DFT results

| Compound | Symmetry | Method | Result |
|---|---|---|---|
| hexagonal Cu2SiO3 | #191 | hybrid DFT (HSE06) | magnetic moment 0.00 μB/atom |
| orthorhombic InGa2AlAs4 | #31 | r²SCAN+rVV10 | density 5.06 g/cm³; energy above competing phases 18 meV/atom; cohesive energy 3.53 eV/atom |
| rhombohedral lead fluorosilicate (PbSiF6) | #166 | r²SCAN+rVV10 | bulk modulus 81 GPa |
| cubic PtCuBe2 (100) surface | #225 | DFT (r2SCAN) | surface energy 1.87 J/m2 |